{"compound": "Sc2SSe2", "space_group": "C2/m", "method": "GW (G₀W₀@r2SCAN)", "theoretical band-gap energy [eV]": 1.99}